Calculated properties

We ran rev-vdW-DF2 on an ordered monolayer of the thiol C6HF5S (R-SH → RS* + ½ H2, R = pentafluorophenyl) on pristine (0001) facet of Ru (packing density 3.17 molecules/nm², 2 per supercell) (remark: this kind of calculation missed its lab check; such tilts were far too large; a ring has leant over, and binds through its carbons) and found that its tail tilt ⟨θ⟩ from the surface normal is 43 degrees.

When Hg_{Ga} in GaN (gallium nitride) (charge +1, spin 1, about Cs symmetry, nucleus: Ga with 4 N at 1.93 to 1.96 Å, 3.92 Å from the atom with the most spin, mean of 2 alike) is calculated with PBEsol on HSE06 geometries (remark: the isotropic part lacks core polarization), the gallium-69 contact hyperfine constant is -13.9 MHz and the anisotropic part (A∥ − a_iso)/2 of the ⁶⁹Ga hyperfine interaction is 1.26 MHz.

We ran r²SCAN+rVV10 on magnesium- and silicon-codoped wurtzite Al0.67Sc0.33N, with 2.08% and 2.08% of cation sites occupied, respectively (zero stress, one Al30Sc16SiMgN48 SQS supercell, coherent switching path through the planar layered-hexagonal structure) and found that its mean anion displacement relative to the cations is 1.055 Å and its path-averaged dynamical charge of the anion is -3.02 e.

We ran r²SCAN+rVV10 on r²SCAN geometries on the recoil ejection of SiCl2 from the surface of amorphous Si3N4 bearing NH2 and NH, reconstructed and then loaded with 6.9 HCl per square nanometre (T = 0 K, supercell area 1.16 nm², outward normal recoil of the whole SiCl2 species, with its Si atom 4.09 Å deeper than the topmost atom and 2 Si–N bonds to the surface) (remark: not checked against measurements; a learned potential made the glass) and found that its energy required to fully detach neutral SiCl2 without re-optimisation of either fragment is 8.83 eV.

When CH3CH2O on N(CH3)2-precovered Mo(110) (4.5 N(CH3)2/nm²) (in-plane cell area 1.12 nm²) is calculated with optB88-vdW//rev-vdW-DF2 (remark: the same calculation in rev-vdW-DF2 missed its lab check on clean surfaces; the layer rearranges into a higher form than its reference, and a lower one may exist), the energy of formation from CH4(g), H2O(g) and H2(g) is 0.26 eV and the change in adsorption energy relative to the clean surface (positive = weaker binding) is 0.52 eV.

When interstitial Ir in amorphous Si4O5N2 (E_F at midgap) is calculated with PBEsol on r²SCAN geometries (remark: not checked against measurements; a learned potential made the glass), the charge state with the lowest formation energy is 0.00 e.

When a Ga atom (bonded to 4 O at 1.84 to 1.88 Å) in amorphous In-Ga-Zn oxide (In:Ga:Zn = 2:3:1) (defect-free, quenched sample 4) is calculated with HSE06 on r²SCAN geometries (remark: such values missed their lab check; a learned potential made the glass), the gallium-71 quadrupolar coupling C_Q is 11.6 MHz.

When the band of the umbrella of CH3 bonded to Si (2 modes per cell) at the reacting site after the step O-H* + SiMe3(OEt) → O-SiMe2(OEt)* + CH4 on amorphous SiO2 with 4.1 OH per nm² (1.5 nm² cell) is calculated with r²SCAN+rVV10 (remark: such values missed their lab check in r2SCAN+rVV10; one small patch, and a learned potential made the glass; the product may have lower forms), the harmonic frequency ω of the band's lowest-frequency mode is 1278 1/cm and the maximum harmonic wavenumber among the band's modes is 1285 1/cm.

When Cu on La's site in hexagonal La2O3 in P-3m1 (charge +2, spin 1, about C1 symmetry, nucleus: O with 5 La at 2.67 to 2.78 Å and 2 O at 2.95 to 2.98 Å, with the most spin, mean of 2 alike) is calculated with DD-PBE0 on HSE06 geometries (remark: a lower, rearranged state exists), the ¹⁷O isotropic hyperfine coupling constant is -19.2 MHz, the ¹⁷O anisotropic hfi parameter (A∥ − a)/2 is -63.3 MHz, the ¹⁷O NQCC is -15.9 MHz and the site spin magnetisation (Voronoi-cell integration) is 0.887 electrons.

We ran HSE06 on r²SCAN geometries on a Zn atom (bonded to 5 O; 2.73 Å from the defect) at two interstitial H from a split H2 (charge 0; as one H on metal and a hydroxyl; the metals nearest to either H are Zn at 1.6 Å, Ga at 2.4 Å, Zn at 2.5 Å, Ga at 2.6 Å and Zn at 2.7 Å) in amorphous InGaZnO4 of low density (5.53 g/cm³) (remark: such values missed their lab check; a learned potential made the glass) and found that its nuclear quadrupole coupling constant C_Q of ⁶⁷Zn is -23.2 MHz.

We ran PBEsol on r²SCAN geometries on Ga_{B} in hexagonal TaB2 (tantalum diboride) in P6/mmm (remark: not checked against measurements) and found that its solution energy of Ga relative to bulk Ga and bulk B is 3.91 eV.

When the formation of H2SO4 and SiH(OH)2(OGeH3) from S(O)2(OH)(OOH) and SiH(OH)2(GeH3) in aqueous solution (pure water as a continuum only, non-dissociated solutes at 1 mol/L) is calculated with ωB97M-V/C-PCM//B3LYP-D4 (remark: checked against only a few measurements), the reaction Gibbs energy Δ_rG at 25 °C is -493.6 kJ/mol.